First-principles data

magnesium stannide(10-10) [P-62m, #189] (4.9 Å film) was studied in AM05 (remark: doubtful: it includes the strain energy of another functional's geometry), where its E_surf equals 0.6 J m-2.
Within GGA-PBE, ferroelectric lithium niobate(11-20) [R3c, #161] (7.8 Å film) is found to have an E_surf of 1.0 J m-2.
IrCuAl2(110) [P4/mmm, #123] (12.6 Å film) was studied in GGA-PBEsol, where its E_surf equals 1.6 J m-2.
Within r²SCAN, Ta2Nb2CN3(11-20) [P3m1, #156] (4.5 Å film) (remark: doubtful: it includes the strain energy of another functional's geometry) is found to have an E_surf of 3.2 J m-2.
Within PET-MAD-S 1.6 (machine-learned potential), the (010) surface of Sn2Sb2SeTe4 [Cm] (12.2 Å film) is found to have an E_surf of 0.1 J m-2.
Within GGA-PBE, aluminum nitride(11-20) (7.8 Å film) is found to have an E_surf of 2.2 J m-2.
gallium arsenide(110) (14.2 Å film) was studied in PET-MAD-S 1.6 (machine-learned potential), where its E_surf equals 0.7 J m-2. When it is measured, the surface energy is 0.73 J/m² (single crystal, (110) face, indentation bend fracture).
Within EAM (force field), hcp copper(0001) [P63/mmc, #194] (12.3 Å film) is found to have an E_surf of 1.5 J m-2. Experiment gives Cu (Fm-3m) a mean surface energy of 1.65 J/m² (solid-vapour).
Within MACE-MPA-0 (machine-learned potential), Fe2Ni(0001) [P-3m1, #164] (12.3 Å film) is found to have an E_surf of 2.6 J m-2.
Within revTPSS, Al2PAs(11-20) [R3m, #160] (17.7 Å film) (remark: doubtful: it includes the strain energy of another functional's geometry) is found to have an E_surf of 0.8 J m-2.
Within r²SCAN, the (110) surface of L10 NiCu [P4/mmm] (10.6 Å film) (remark: doubtful: it includes the strain energy of another functional's geometry) is found to have an E_surf of 2.2 J m-2.
Within PW91, Co2ZrSi2(100) [I4/mmm, #139] (3.7 Å film) (remark: doubtful: it includes the strain energy of another functional's geometry) is found to have an E_surf of 2.3 J m-2.
The (110) surface of KNaGeF6 [F-43m] (11.7 Å film) was studied in PET-MAD-S 1.6 (machine-learned potential), where its E_surf equals 0.4 J m-2.
Within GGA-PBEsol, Ga13C2(11-20) [R-3m, #166] (7.6 Å film) is found to have an E_surf of 1.0 J m-2.
Li4SrP2(10-10) [R-3m, #166] (6.1 Å film) was studied in PET-OMAD-S (machine-learned potential), where its E_surf equals 1.0 J m-2.
Within r²SCAN, Ru2NiSi6(100) [Immm, #71] (3.9 Å film) is found to have an E_surf of 1.4 J m-2.